DFT results

clean Nb(110), etch step CH3Cl(g) → CH3 (on 3 Nb) + Cl (on 3 Nb) (CH3Cl breaking its C-Cl bond), in-plane supercell area: 1.23 nm2 by RPBE//r2SCAN+rVV10 (remark: not checked against measurements) → adsorption energy before reaction (negative if bound) -0.08 eV, ΔE_rxn (separated reactants → product) -2.77 eV
bare NiSi(010), in the setting Pnma, whose b is the shortest axis, C atom (bonded to O and 2 C, and to Si of the surface) of intact adsorbed hexafluoroacetylacetone (enol), coverage 0.89 per nm² by PBEsol ΔSCF on r2SCAN+rVV10 geometries (remark: its lab check passed, but had no case like this; the thin slab distorts; the surface is metastable, as it has a lower form) → EB(C 1s) (EF = 0, calibrated to one experimental line) 286.58 eV
amorphous In-Zn oxide (In:Zn = 1:5), In atom (bonded to 5 O; 3.43 Å from the defect) at an O vacancy holding one H (charge -1; as H on metal; the missing O was bonded to 4 Zn; nearest metals Zn at 1.8 Å, Zn at 1.9 Å, Zn at 2.4 Å, Zn at 2.6 Å and Zn at 3.2 Å) by LAK on r2SCAN geometries (remark: such values missed their lab check, which had only other elements; a learned potential made the glass; it may ionize in a larger cell; metals trap two of the electrons, and in HSE06 such forms are almost never as stable as charge +1) → nuclear quadrupole interaction constant C_Q(¹¹⁵In) 109 MHz
amorphous In2O3, O atom (bonded to 4 In; 3.26 Å from the defect) at an O vacancy holding two H (charge +2; as one H on metal and a hydroxyl; the missing O was bonded to 4 In; nearest metals In at 1.9 Å, In at 2.2 Å, In at 2.3 Å, In at 2.5 Å and In at 3.7 Å) by r²SCAN (remark: not checked against measurements; a learned potential made the glass; without the cell's charged background, about 0.2 eV higher per unit of positive charge; with the core hole its sign may differ) → initial-state O 1s binding energy relative to the average for oxygen in the defect-free film 0.11 eV, O 1s binding energy shift without final-state effects, relative to the same atom in the absence of the defect 0.01 eV
4H-silicon carbide (P6₃mc, #186), complex formed by a C self-interstitial and an interstitial N atom, 4H polytype, charge 0, spin 1/2, about C1 symmetry, nucleus: Si with 4 C at 1.85 to 1.91 Å, 2.44 Å from the atom with the most spin, mean of 2 alike by DD-PBE0 on HSE06 geometries (remark: this charge is never the stable one) → Voronoi spin population of the atom 0.032 electrons
near-interfacial V_O in an amorphous Al₂O₃/SiO₂ bilayer, both layers amorphous, site in the amorphous SiO₂ film, 0.1 Å off interface 2, bonds to 1 aluminum and 1 silicon by HISS (remark: one site in one model; a metastable level in HSE06; includes a wider rearrangement of the stack; not converged with the cell's size; the same calculation in HSE06 missed its lab check) → Fermi level above the amorphous Al₂O₃ VBM at which charge states +1 and 0 have equal formation energy 2.21 eV
the gas-phase dissociative ionization e⁻ + GeHI → GeH⁺ + I + 2 e⁻ by ωB97M-V//ωB97X-D3(BJ) (remark: not checked against measurements) → Eth (thermochemical, 0 K) 10.38 eV
gas-phase dissociative electron attachment e⁻ + n-C5H12 → CH3CHCH2CH2CH3 + H⁻, parent molecule: pentane by B2GP-PLYP-D3(BJ)//ωB97X-D3(BJ) (remark: not checked against measurements) → Eth (thermochemical, 0 K) 3.58 eV